DFT results

When a (1 1 0) slab of L12 UIn3 (terminated by a half layer of In, with UIn beneath) is calculated with r2SCAN meta-GGA, the outer atoms move out from slab middle (In) is -0.19 Å.